formula; space group; system; method; remark; result
AlN; -; Mg–Hf defect pair (Mg_Al–Hf_Al), lowest-energy configuration for each charge state; HSEsol; not checked against measurements; "relaxation volume (charge 0) 11.7 Å³; slope of the formation energy with tensile biaxial strain in the (001) plane (charge 0) -333 meV/%; slope of the formation energy with tensile strain under uniaxial stress along [100] (charge 0, minimum over orientations) -126 meV/%; slope of the formation energy with tensile strain under uniaxial stress along [100] (charge 0, maximum over orientations) -113 meV/%"
NiSi₂; #225; Pt diffusing by the vacancy mechanism, replacing silicon, with a silicon-site vacancy as its partner; DFT (r2SCAN); -; "Bader charge of Pt (at the transition state) -2.48 e; magnetic moment of Pt (at the transition state) 0 μB; relaxation volume (at the transition state) -2.1 Å³; shortest Pt-Si distance (at the transition state) 2.29 Å; shortest Pt-Ni distance (at the transition state) 2.63 Å"
one additional Ag atom in normal-density a-SiO₂ (bond-switching model); -; charge state q = 0, lowest-energy site per supercell, averaged over supercells; PBEsol on r²SCAN geometries; "not checked against measurements; the glass is a bond-switching model"; "solution energy (against bulk Ag) 2.95 eV; solution energy (against a free Ag atom) -0.13 eV"
the reaction CH3NC(CH3)N* → CH3CNCH3* + N* on Ni/Si-terminated NiSi(010) (axes b < a < c); -; -; r²SCAN+rVV10//rev-vdW-DF2; not checked against measurements; reaction energy (each species adsorbed separately) -0.55 eV
dissociation of adsorbed CH₃OH into adsorbed CH₃O and H on CH₂CHCHCH₂-precovered Ru(0001) (2.0 CH₂CHCHCH₂ per nm²); -; 1.02 nm² surface supercell; optB88-vdW//rev-vdW-DF2; "the same calculation in rev-vdW-DF2 missed its lab check on clean surfaces' barriers; it binds differently on the clean surface"; energy of the transition state less that on the clean surface, both relative to the gas -0.04 eV
grain boundary diffusion of C along the Σ5 (310)[001] symmetric tilt grain boundary in fcc Cu; -; -; DFT (r2SCAN); this method missed its lab check; segregation energy from its most stable site in bulk Cu (negative if bound) -0.96 eV
MgO; Fm-3m; Fe on Mg's site, charge 0, spin 2, about C2h symmetry, nucleus: O with 5 Mg at 2.06 to 2.10 Å and 1 Fe at 2.15 Å, 2.15 Å from the atom with the most spin, mean of 4 alike; hybrid DFT (HSE06); -; "principal ¹⁷O hyperfine value (smallest in size) -7.01 MHz; principal ¹⁷O hyperfine value (middle in size) -8.53 MHz; principal ¹⁷O hyperfine value (largest in size) -13.4 MHz; core-polarization part of the isotropic ¹⁷O hyperfine coupling 1.35 MHz"
InSb (F-43m) with Se on 1.56% of the Sb sites (2.3×10²⁰ cm⁻³); -; periodic array of neutral dopants, at the undoped r2SCAN+rVV10 lattice, no spin-orbit coupling; DFT (r2SCAN); the same calculation in HSE06 missed its lab check; calculated change in the band gap (undoped host with as many electrons in jellium) -0.001 eV
InGaZnO₄ with an amorphous structure; -; "In atom (bonded to 6 O; 3.53 Å from the defect) at an O vacancy with one H 3.5 Å away (charge -1; as H on metal; the missing O was bonded to 3 In and 1 Ga; the metals nearest to the vacant site are In at 1.6 Å, In at 1.8 Å, In at 2.2 Å, Zn at 3.5 Å and Ga at 3.6 Å)"; HSE06 on r²SCAN geometries; "such values missed their lab check, which had only other elements; a learned potential made the glass; metals trap two of the electrons, and in HSE06 such forms are almost never as stable as charge +1"; quadrupole coupling C_Q of ¹¹⁵In 283 MHz
amorphous indium-zinc oxide (2:1 In:Zn); -; "In atom (neighbours O at 2.08, 2.14, 2.20, 2.28 and 2.30 Å; H at 1.91 Å; nearest metal Zn at 2.99 Å; 1.91 Å from the defect) at interstitial H (charge -1; as H on metal; nearest metals In at 1.9 Å, In at 2.0 Å, Zn at 2.9 Å, In at 3.1 Å and In at 3.1 Å)"; HSE06 ΔSCF on r²SCAN geometries; "not checked against measurements; a learned potential made the glass; usually not the lowest form at this charge; without the cell's charged background, about 0.2 eV higher per unit of positive charge"; core-level In 3d binding-energy shift (relative to its element's mean in the defect-free film) -0.15 eV
HF attack with H₃O⁺ on the Ge-Ge bond of Ge(OH)₃-GeH₃ in aqueous solution (germanium cluster model); -; associative mechanism, 3 additional explicit waters, preformed etchant complex at 1 mol/L; LC-ωPBE-D3(BJ)/SMD//B3LYP-D4; this method missed its lab check; "Gibbs energy of the reactant complex relative to the separated reactants (25 °C) 16.8 kJ/mol; Gibbs energy of the first transition state relative to the separated reactants (Ge-F forms and 2 H transfers, 25 °C) 44.0 kJ/mol; Gibbs energy of the first intermediate relative to the separated reactants (adduct, 25 °C) 22.0 kJ/mol; Gibbs energy of the second transition state relative to the separated reactants (Ge-Ge breaks and 2 H transfers, 25 °C) 195.1 kJ/mol; Gibbs energy of the second intermediate relative to the separated reactants (with the bond broken and a new group on the center, 25 °C) 195.3 kJ/mol; Gibbs energy of the product complex relative to the separated reactants (25 °C) 17.0 kJ/mol"
adsorbate-free monoclinic HfO₂(001) surface; -; ordered monolayer of the alcohol C10H5F17O (R-OH → RO* + H*, R = 1H,1H,2H,2H-perfluorodecyl, H* on a surface anion); BEEF-vdW on rev-vdW-DF2 geometries; "this kind of calculation missed its lab check; at one density or more, the reference surface relaxed to a lower form"; packing density with the lowest energy per molecule (out of 1.9, 2.53 and 3.79) 1.90 molecules/nm²
InP (F-43m) with a substitutional antimony concentration of 1.2×10²¹ cm⁻³ (6.25% of the phosphorus sublattice); -; non-SOC calculation, ordered array of charge-neutral dopants, undoped r2SCAN+rVV10 cell parameters; LAK on r²SCAN geometries; not checked against measurements; "shift of the valence band edge on doping (aligned at the host's cores) 0.139 eV; spectral weight kept by the valence band edge 91 %; share of the valence band edge on Sb 14 %; shift of the conduction band edge on doping (aligned at the host's cores) 0.057 eV; spectral weight kept by the conduction band edge 92 %; share of the conduction band edge on Sb 1.6 %"
amorphous In-Ga-Zn oxide (In:Ga:Zn = 1:2:1); -; "H atom (of a hydroxyl; nearest O at 0.970 and 2.19 Å; its O has Ga at 1.93 Å (which has 5 O), Ga at 1.94 Å (4 O)) at interstitial H (charge +1; as a hydroxyl; nearest metals Ga at 2.5 Å, Ga at 2.5 Å, Zn at 2.9 Å, In at 3.0 Å and In at 3.9 Å)"; DFT (r2SCAN); "such values missed their lab check, which had only other elements; a learned potential made the glass"; "quadrupole coupling C_Q of ²H 0.283 MHz; field-gradient asymmetry η 0.09"
beta-Ga₂O₃; #12; Si–Be defect pair (Si_Ga–Be_Ga), charge state 0, at the Ga site coordinated by 4 O at 1.84–1.87 Å; DFT (r2SCAN); such values missed their lab check, which had only other elements; initial-state Ga 2p binding-energy shift from the perfect crystal (one atom 4.5 Å from the defect's centre) 0.31 eV
polar orthorhombic (Pca21) Hf0.5Zr0.5O2 with Ba on 3.12% of the cation sites and compensating vacancies on 1.56% of the O sites; -; (001) film at +2% biaxial strain, one quasi-random Zr16Hf15BaO63 cell, uniform polarization reversal with the polar and spacer layers swapping roles; DFT (r2SCAN); not checked against measurements; "switching barrier 16.1 meV per formula unit; energy of the reversed state relative to the start, with the dopants left in place 14.7 meV per formula unit; spontaneous polarization (half the charge switched along c) 38.2 μC/cm²"
α-quartz SiO2; P3221; C on Si's site next to a vacancy of O, net spin 1 μB at charge +1 and 0 μB at charge 0, in a metastable form at charge 0; DFT (r2SCAN); "one charge is never the lowest (negative U); such values missed their lab check"; relaxation energy (charge 0, from the geometry of charge +1) 2.80 eV
gas-phase abstraction from AlH(CH₃)₂ by CF₃ to form AlH(CH₂)(CH₃) and CHF₃; -; -; transition-state theory with Eckart tunneling on PBE0-D3(BJ)//ωB97X-D3(BJ); -; "log10 of the rate constant in cm³ molecule⁻¹ s⁻¹ (100 °C, high-pressure limit) -17.3; log10 of the rate constant in cm³ molecule⁻¹ s⁻¹ (200 °C, high-pressure limit) -16.8; log10 of the rate constant in cm³ molecule⁻¹ s⁻¹ (300 °C, high-pressure limit) -16.3; log10 of the rate constant in cm³ molecule⁻¹ s⁻¹ (400 °C, high-pressure limit) -16.0"
amorphous 1:4:1 indium-gallium-zinc oxide; -; "O atom (bonded to 2 Ga and 1 Zn; 2.79 Å from the defect) at interstitial H (charge +1; as a hydroxyl; nearest metals Ga at 2.4 Å, Zn at 2.5 Å, Ga at 3.1 Å, Ga at 3.2 Å and Ga at 3.3 Å)"; DFT (r2SCAN); "such values missed their lab check; a learned potential made the glass; includes a lasting rearrangement of the glass"; "quadrupole coupling C_Q of ¹⁷O -5.25 MHz; field-gradient asymmetry η 0.64"
initially clean anatase TiO₂(001) after adsorption of 5.5 HCl/nm²; -; surface unit cell of 1.28 nm²; r²SCAN+rVV10; "a rebuilt layer, which a real surface needn't reach; the starting surface has a lower form"; "mean Bader charge before the modification (lifted surface O bonded to 2 H of the added atoms) -1.10 e; mean Bader charge after the modification (lifted surface O bonded to 2 H of the added atoms) -1.23 e; mean length of the intact back bonds to Ti before the modification (lifted surface O bonded to 2 H of the added atoms) 1.742 Å; mean length of the intact back bonds to Ti after the modification (lifted surface O bonded to 2 H of the added atoms) 2.099 Å"
the reaction Al(CH3)* → Al* + CH3* on Al/Rh-terminated RhAl(110) precovered with 5.9 P per nm²; -; 1.01 nm² cell; harmonic transition-state theory on r²SCAN+rVV10//rev-vdW-DF2; "the same calculation in rev-vdW-DF2 missed its lab check on clean surfaces' barriers; the surface itself rearranges; the barrier may be too low, as DFT didn't follow the whole path"; "log10 of the forward rate constant in s⁻¹ (200 °C) -5.3; log10 of the forward rate constant in s⁻¹ (300 °C) -2.2; log10 of the forward rate constant in s⁻¹ (400 °C) 0.0; log10 of the backward rate constant in s⁻¹ (300 °C, per site at unit coverages) -0.2"
a free-standing (001) film of 6 cation layers cut from antipolar orthorhombic (Pbca) HfO2; -; indexed on a 10.0 × 5.2 × 5.0 Å cell, bare, doped with 1 Ti for Hf per 52 Å² cell, dopants in the outermost cation layer; one-shot HSE06 on r²SCAN+rVV10 orbitals and geometries; not checked against measurements; solution energy (taking up rutile TiO2 and giving off monoclinic HfO2) -0.669 eV per Ti
bare β-Si₃N₄ (0001) surface; -; "C atom (bonded to 2 H, N and C; C-N 1.50 Å, C-C 1.52 Å) of intact adsorbed Hf(NEtMe)4, θ = 0.67 nm⁻²"; r²SCAN on r²SCAN+rVV10 geometries; "the surface is metastable, as it has a lower form; partly dissociated, with a bond stretched by over 18%"; "Bader charge of C (ground state) 0.29 e; Bader charge of C (with the core hole, counting its charge) -0.77 e; adsorbate's gain of Bader electrons with the core hole (which overstates the charge transfer) 0.17"
TiSi; #62; La diffusing by the vacancy mechanism, on the Si site, paired with a V_Si, axes b < c < a, rich limits from the pure elements or spontaneous vacancy formation, competing phases ignored; optB86b-vdW on r²SCAN geometries; "the same calculation in r2SCAN missed its lab check; diffusion in real samples may be far faster"; "activation energy of diffusion with equilibrium vacancies (Ti-rich) 2.06 eV; activation energy of diffusion with equilibrium vacancies (Si-rich) 3.60 eV"